{"formula": "[Au(C₆H₅N₃)(H₂O)₃]³⁺ in aqueous solution", "case": "square planar, singlet, ligand bound by 1 ring N, protonated at ring N; ligand, in any protonation state: benzotriazole", "xc": "B3LYP-D4/C-PCM with 12 explicit outer waters", "⟨r(Au–N_ring)⟩ [Å]": 1.999, "mean Au–O(water) bond distance [Å]": 2.004, "number of solute–H···OH₂ hydrogen bonds to the outer waters": 7, "number of hydrogen bonds donated to the solute by outer-shell water molecules": 1}